Task: estimate the HSE06 hybrid DFT result for a Ga atom occupying a Si lattice site (Ga_{Si}) (4-fold site) in Sr₂Pd₄CuSi₃ (strontium palladium copper silicide) (space group #115) (1 out of 12) (remark: doubtful: it includes the strain energy of another functional's geometry).
Answer: substitution energy -0.21 eV